DFT results

Crystal  Space group  Case  Functional  Remark  Result
Zn<sub>2</sub>Cu<sub>4</sub>Ca (101) surface  I4/mmm, #139  11.7 Å film  WC  doubtful  density of states N(E) averaged over approximately E<sub>F</sub> ± 0.2 eV 0.310 states/eV per atom
Al<sub>2</sub>CuAg<sub>2</sub> (11-20) surface  R3m, #160  4.3 Å film  HSE06  doubtful  density of states N(E) averaged over approximately E<sub>F</sub> ± 0.2 eV 0.406 states/eV per atom
NpOSe (100) surface  P4/nmm, #129  5.7 Å film  PBEsol  doubtful  density of states N(E) averaged over approximately E<sub>F</sub> ± 0.2 eV 2.235 states/eV per atom; spin polarization near E<sub>F</sub> 100 %
Ag<sub>3</sub>Pt  I4/mmm, #139  -  r²SCAN+SOC  -  density of states N(E) averaged over approximately E<sub>F</sub> ± 0.2 eV 0.291 states/eV per atom; Fermi-surface average of v<sub>F</sub> 8.920 10⁵ m/s
RuMoWV (110) surface  F-43m, #216  8.7 Å film  r²SCAN+SOC  -  density of states N(E) averaged over approximately E<sub>F</sub> ± 0.2 eV 0.855 states/eV per atom
Ni<sub>3</sub>W<sub>4</sub> (010) surface  Cm, #8  4.0 Å film  PBEsol  doubtful: the cell's symmetry or starting geometry may have kept it from a lower structure  density of states N(E) averaged over approximately E<sub>F</sub> ± 0.2 eV 1.303 states/eV per atom
Ag2ClF2  Fddd  -  MS-PBEl  -  density of states N(E) averaged over approximately E<sub>F</sub> ± 0.2 eV 0.600 states/eV per atom
InZnF<sub>6</sub> (11-20) surface  R-3, #148  5.3 Å film  HSE06  -  density of states N(E) averaged over approximately E<sub>F</sub> ± 0.2 eV 0.618 states/eV per atom
Al<sub>4</sub>Ir<sub>5</sub>Hf  P4/mmm, #123  -  PBEsol  -  density of states N(E) averaged over approximately E<sub>F</sub> ± 0.2 eV 0.212 states/eV per atom; shear modulus (VRH average) 124.1 GPa; aggregate Young's modulus Y (VRH) 318.3 GPa; C<sub>11</sub> 427.8 GPa; C<sub>12</sub> 135.6 GPa; C<sub>13</sub> 165.1 GPa
GaIrSc (10-10) surface  P-62m, #189  18.2 Å film  PBEsol  -  density of states N(E) averaged over approximately E<sub>F</sub> ± 0.2 eV 0.645 states/eV per atom
ZnHfMg  -  (100)-cut slab, about 8 Å thick  WC  -  density of states N(E) averaged over approximately E<sub>F</sub> ± 0.2 eV 0.715 states/eV per atom
ordered W<sub>0.5</sub>Mo<sub>0.5</sub> (100) surface  P4/nmm, #129  4.4 Å film  r2SCAN  doubtful  density of states N(E) averaged over approximately E<sub>F</sub> ± 0.2 eV 0.858 states/eV per atom
GaNi<sub>2</sub>Y<sub>2</sub> (100) surface  Immm, #71  6.2 Å film  PBEsol  -  density of states N(E) averaged over approximately E<sub>F</sub> ± 0.2 eV 0.812 states/eV per atom
Al<sub>3</sub>Ni<sub>5</sub> (100) surface  Pbam, #55  12.4 Å film  PBEsol  -  density of states N(E) averaged over approximately E<sub>F</sub> ± 0.2 eV 0.521 states/eV per atom
NiPd<sub>2</sub>Sb<sub>6</sub> (10-10) surface  P-31m, #162  22.9 Å film  BEEF-vdW  -  density of states N(E) averaged over approximately E<sub>F</sub> ± 0.2 eV 0.509 states/eV per atom
Cu<sub>2</sub>FeSc<sub>8</sub> (110) surface  C2/m, #12  4.5 Å film  HSE06  -  density of states N(E) averaged over approximately E<sub>F</sub> ± 0.2 eV 0.800 states/eV per atom
Mg2Pd3Sn2  R3m  (11-20) surface, 9.0 Å film  r2SCAN  -  density of states N(E) averaged over approximately E<sub>F</sub> ± 0.2 eV 0.398 states/eV per atom
Sc<sub>3</sub>S<sub>2</sub> (11-20) surface  R-3m, #166  5.3 Å film  HSE06  -  density of states N(E) averaged over approximately E<sub>F</sub> ± 0.2 eV 0.705 states/eV per atom
Pd<sub>2</sub>PtY<sub>3</sub>Mg<sub>3</sub> (10-10) surface  P-62m, #189  19.0 Å film  PBEsol  -  density of states N(E) averaged over approximately E<sub>F</sub> ± 0.2 eV 0.785 states/eV per atom
Al<sub>4</sub>Ni<sub>2</sub>PtRu (110) surface  P4mm, #99  4.2 Å film  PBEsol  doubtful  density of states N(E) averaged over approximately E<sub>F</sub> ± 0.2 eV 0.579 states/eV per atom
Sn<sub>2</sub>Al<sub>3</sub>RhLa<sub>3</sub> (10-10) surface  P-62m, #189  19.3 Å film  r²SCAN+SOC  -  density of states N(E) averaged over approximately E<sub>F</sub> ± 0.2 eV 0.457 states/eV per atom
Pb<sub>3</sub>Ba (0001) surface  R-3m, #166  14.3 Å film  HSE12s  doubtful  density of states N(E) averaged over approximately E<sub>F</sub> ± 0.2 eV 0.448 states/eV per atom
NiCu3  R-3m  -  r2SCAN  -  density of states N(E) averaged over approximately E<sub>F</sub> ± 0.2 eV 0.516 states/eV per atom
Pt<sub>2</sub>MgCa<sub>2</sub>  -  (100)-cut slab, about 9 Å thick  MGGAC  doubtful  density of states N(E) averaged over approximately E<sub>F</sub> ± 0.2 eV 0.427 states/eV per atom